rhombohedral Cs2K2SSe (R3m, No. 160)
functional: DFT-HSE06
remark: doubtful: it includes the strain energy of another functional's geometry
ΔH_mix relative to Cs4SSe (R-3m) and K4SSe (R-3m): 38.72 meV per atom

monoclinic Ca2I6Sn (C2/m, No. 12)
functional: rVV10
electron effective mass: 0.59 m_0